Simulation summary

monoclinic ZrO₂, defect pair of a silicon dopant on a zirconium site and a magnesium dopant on a zirconium site, charge -1, spin 1/2, about C1 symmetry, nucleus: O with 3 Zr at 2.06 to 2.18 Å, 2.51 Å from the atom with the most spin | PBEsol on HSE06 geometries (remark: this charge is never the stable one; the sign means little, as η is near 1) | quadrupole coupling eQVzz/h of ¹⁷O: -1.86 MHz
corundum (Al₂O₃), defect pair of a silicon dopant on an aluminum site and a calcium dopant on an aluminum site, charge -1, spin 1/2, about C1 symmetry, nucleus: O with 1 Si at 1.72 Å and 3 Al at 1.90 to 2.06 Å, 1.72 Å from the atom with the most spin | r2SCAN on HSE06 geometries (remark: this charge is never the stable one) | quadrupole coupling eQVzz/h of ¹⁷O: -2.75 MHz | net spin on the atom (in its Voronoi cell): 0.040 electrons
monoclinic HfO2 (P21/c), Nb on Hf's site next to Sc on Hf's site, charge -1, spin 1/2, about C1 symmetry, nucleus: O with 1 Nb at 1.96 Å, 1 Hf at 2.10 Å and 1 Sc at 2.10 Å, 1.96 Å from the atom with the most spin | r2SCAN on HSE06 geometries | quadrupole coupling eQVzz/h of ¹⁷O: 1.71 MHz | net spin on the atom (in its Voronoi cell): 0.026 electrons
ordered Hf₀.₅Zr₀.₅O₂ (Pc, monoclinic), defect pair of a missing oxygen atom and a silicon dopant on a hafnium site, polar orthorhombic phase, Hf and Zr in alternate (001) planes, charge -1, spin 1/2, on the O site with 2 Hf and 1 Zr at a mean 2.11 Å, about C1 symmetry, nucleus: O with 2 Zr at 2.07 to 2.12 Å and 1 Hf at 2.13 Å, 2.77 Å from the atom with the most spin | r2SCAN on HSE06 geometries (remark: the sign means little, as η is near 1) | quadrupole coupling eQVzz/h of ¹⁷O: -1.27 MHz
β-Ga2O3 (C2/m), Be on Ga's site next to F on O's site, charge +1, spin 1/2, on the Ga site with 4 O at a mean 1.84 Å and the O site with 3 Ga at a mean 1.91 Å, about C1 symmetry, nucleus: O with 3 Ga at 1.87 to 1.99 Å, 2.43 Å from the atom with the most spin | r2SCAN on HSE06 geometries | quadrupole coupling eQVzz/h of ¹⁷O: 1.13 MHz | net spin on the atom (in its Voronoi cell): 0.237 electrons